r2SCAN+rVV10 run on Cs2InGaBr6 (space group Fm-3m) finished: formation energy per atom = -1.36 eV atom⁻¹
r2SCAN run on CeZnSn (space group P-6m2) finished: formation energy per atom = -0.65 eV atom⁻¹
PBE run on DyNi2B6 (space group Immm), no spin finished: formation energy per atom = -0.37 eV atom⁻¹
r2SCAN run on CoZr4N4 (space group P3m1) finished: formation energy per atom = -1.46 eV atom⁻¹
r2SCANh run on CuPSe (space group C2/c) finished: formation energy per atom = -0.20 eV atom⁻¹
PBEsol run on Bi2FeAlO6 (space group C2/m) finished: formation energy per atom = -1.69 eV atom⁻¹
r2SCAN run on YCrB4 (space group Pbam) finished: formation energy per atom = -0.70 eV atom⁻¹
r2SCAN run on Ti2RuAu2 (space group I4/mmm), no spin finished: formation energy per atom = -0.52 eV atom⁻¹